Calculated properties

Within PET-OMat-S (machine-learned potential), a neutral B_i center in Au5Ag [Amm2, orthorhombic] (36-atom cell, Ag-rich) is found to have a formation energy of 1.3 eV. Within r²SCAN-L, a neutral Pd_Hf center in Hf2Pd9Sn [P4/mmm, tetragonal] (24-atom cell, from the pure elements) (remark: doubtful: it includes the strain energy of another functional's geometry) is found to have a formation energy of 3.2 eV. Within r²SCAN+SOC, a neutral Cu_Mg center in SrMgCu2Si2 [P-3m1, trigonal] (24-atom cell, from the pure elements) (remark: doubtful: it includes the strain energy of another functional's geometry) is found to have a formation energy of 0.8 eV. Within rVV10, a neutral v_Ta center (site 2 of 2) in ZrTa2Pt2Se10 [P3m1, trigonal] (45-atom cell, from the pure elements) is found to have a formation energy of 2.3 eV. Within PBEsol+D3(BJ), a neutral v_Br center (site 3 of 3) in Sr4SbBr5 [C2/m, monoclinic] (30-atom cell, from the pure elements) (remark: doubtful: it includes the strain energy of another functional's geometry) is found to have a formation energy of 5.6 eV. A neutral v_Ba center in barium cuprate [P4/mmm, tetragonal] (32-atom cell, from the pure elements) was studied in r2SCAN, where its formation energy equals 7.9 eV. Within r²SCAN+rVV10, a neutral v_O center (next to 1 Fe) in ScBiFe2O6 [Amm2, orthorhombic] (30-atom cell, from the pure elements) (remark: not the ground state; doubtful: it includes the strain energy of another functional's geometry) is found to have a formation energy of 4.0 eV. Within SevenNet-l3i5+D3(BJ) (machine-learned potential), a neutral v_In center (site 1 of 2) in ordered In0.75Al0.25As [I-42m, tetragonal] (40-atom cell, from the pure elements) is found to have a formation energy of 1.7 eV. A neutral O_i center in Sr2AgAuO4 [C2/m, monoclinic] (24-atom cell, from the pure elements) was studied in SevenNet-l3i5 (machine-learned potential), where its formation energy equals 1.0 eV. Within r²SCAN+D3(BJ)-ATM, a neutral S vacancy (site 1 of 3) in Cs2Y2S3Te [P3m1] (32-atom cell, from the pure elements) is found to have a formation energy of 5.4 eV. A neutral v_Pd center in PtPdAuBi [F-43m, cubic] (32-atom cell, from the pure elements) was studied in PBEsol, where its formation energy equals 0.3 eV. A neutral v_N center (next to 2 Al and 2 Ga) in ordered Ga0.25Al0.75N [P-4m2, tetragonal] (32-atom cell, from the pure elements) was studied in TM (remark: doubtful: it includes the strain energy of another functional's geometry), where its formation energy equals 4.5 eV. A neutral P-on-Al antisite (site 2 of 3) in InAl5P6 [C222] (24-atom cell, from the pure elements) was studied in PET-OMat-S (machine-learned potential), where its formation energy equals 2.8 eV. A neutral W-on-Mo antisite (site 4 of 4) in W5Mo7 [P2/m] (24-atom cell, Mo-rich) was studied in HSE06 (remark: doubtful: it includes the strain energy of another functional's geometry), where its formation energy equals 0.0 eV. Within vdW-DF-cx, a neutral Hf vacancy in Hf3CrAl3Ge2 [P31m] (27-atom cell, from the pure elements) (remark: doubtful: it includes the strain energy of another functional's geometry) is found to have a formation energy of 2.5 eV. Within MACE-MPA-0 (machine-learned potential), a neutral Al-on-Fe antisite in FeAl2 [Fd-3m] (24-atom cell, Al-rich) is found to have a formation energy of -0.1 eV. A neutral v_Li center in LiBa2PtO6 [Fm-3m, cubic] (40-atom cell, from the pure elements) was studied in WC (remark: doubtful: it includes the strain energy of another functional's geometry), where its formation energy equals 4.8 eV. A neutral Co-on-Nb antisite in NbW2Mo3Co7 [R3m] (52-atom cell, from the pure elements) was studied in r2SCAN, where its formation energy equals 0.3 eV. Within r²SCAN+D3(BJ), a neutral K_i center in KNaPdS2 [Cmc21, orthorhombic] (50-atom cell, from the pure elements) is found to have a formation energy of 0.6 eV. A neutral Al-on-Y antisite in YSc2RhAl3Si2 [Amm2] (36-atom cell, from the pure elements) was studied in SCAN+rVV10 (remark: doubtful: it includes the strain energy of another functional's geometry), where its formation energy equals 2.4 eV. Within r2SCAN, a neutral v_Ac center in a sheet of Ac2SiBr2 (35-atom cell, from the pure elements) is found to have a formation energy of 5.4 eV. Within HSE06, a neutral v_P center (8-fold site) in Zr3Pd4P4 [Immm, orthorhombic] (33-atom cell, from the pure elements) (remark: doubtful: it includes the strain energy of another functional's geometry) is found to have a formation energy of 2.5 eV. A neutral v_H center in a sheet of LuHCl (24-atom cell, from the pure elements) was studied in HSE06 (remark: doubtful: it includes the strain energy of another functional's geometry), where its formation energy equals 0.7 eV. A neutral v_Nb center in ScNbSi [I4/mmm, tetragonal] (30-atom cell, from the pure elements) was studied in HSE06 (remark: doubtful: it includes the strain energy of another functional's geometry), where its formation energy equals 2.1 eV.